Calculated properties

At the optB88-vdW level, ordered PtS₀.₇₅Se₀.₇₅Te₀.₅ in P3m1 shows a calculated band gap of 0.00 eV.
At the DFT (r2SCAN) level, MoN₂Nb in P3̄m1 ((101̄0) plane strained biaxially by +2.4%) shows a calculated band gap of 0.00 eV.
According to HSE06@PBE, BaSrHf2O6 in Fm-3m (-3.6% biaxial strain in the (001) plane, other dimensions held) has a calculated band gap of 5.47 eV.
At the HSE06@PBE level, B1 INa shows a calculated band gap of 4.58 eV. When it is measured, the band gap is 5.96 eV (from Wannier series limit, n=1 and 2 lines, optical exciton series).
At the HSE06@PBE level, F₁₀Ge₃Hf in Pmmm (fixed Sn₃HfF₁₀ cell) shows a calculated band gap of 4.30 eV.
At the r2SCAN0 level, BiLiO₃ in R3̄ (fixed LiNbO₃ cell) shows a calculated band gap of 4.03 eV. Measurements on unstrained BiLiO3 (Pccn) find a band gap of 1.63 eV.
According to HSE06@PBE, O₅Ta₂ in Pbam has a calculated band gap of 4.87 eV. Experiment gives O5Ta2 (phase not stated) a band gap of 4.0 eV (approximate).
At the DFT (r2SCAN) level, Al₂Ti in Cmmm shows a calculated band gap of 0.00 eV.